[r2SCAN+rVV10] amorphous SiO2 with a surface OH density of 4.1 nm⁻², reaction O-H* + (O)2Ta(NMe2)3* → (O)3Ta(NMe2)2* + HNMe2 (later ligand exchange; following O-H* + Ta(NMe2)5 → O-Ta(NMe2)4* + HNMe2 and then O-H* + O-Ta(NMe2)4* → (O)2Ta(NMe2)3* + HNMe2; the grafted Ta is bonded to two O of the surface), computational cell spanning 1.45 nm^2 (remark: one patch of a glass that a learned potential made): TS bond length of the new H-N bond = 1.45 Å, TS bond length of the new Ta-O bond = 2.92 Å, TS bond length of the scissile O-H bond = 1.12 Å, TS bond length of the scissile Ta-N bond = 2.19 Å, TS imaginary frequency (lower bound) = 456 1/cm